Computed values

formula	system	functional	interatomic separation r(B-Se) for the 4 Se atoms closest to B [Å]	longitudinal force constant ΦL(B–Se) for the 4 Se atoms nearest to B [eV/Å²]
ZnSe	boron-on-zinc substitution, charge state +1	hybrid DFT (HSE06)	2.13	4.0